At the rev-vdW-DF2 level, an ordered monolayer of the thiol C10H5F17S (R-SH → RS* + ½ H2, R = 1H,1H,2H,2H-perfluorodecyl) on bare Ti(0001) (remark: not checked against measurements; r2SCAN+rVV10's magnetism here may be an artefact; a small difference, which magnifies errors; at one density or more, without spin, though the layer may be magnetic) shows a reaction energy per added molecule (on going from 2.25 to 2.69 per nm², negative if favourable) of -3.4 eV and a reaction energy per added molecule (on going from 2.69 to 3.37 per nm², negative if favourable) of -2.3 eV.
According to r²SCAN+rVV10, the band of the antisymmetric W-F stretch of F bonded to Mo and W (the lower in wavenumber of 2 such; one mode per cell) at the reacting site before the step WF4* → WF3* + F* (earlier: WF6 dissociates at its bond to F, then the fragment gives F to the face) on bare molybdenum (110) substrate (computational cell 1.1 nm² in area) has a mean length of the stretching bonds of 1.981 Å and a Cartesian force constant between the bond's two atoms (along the bond) of 13.5 eV/Å².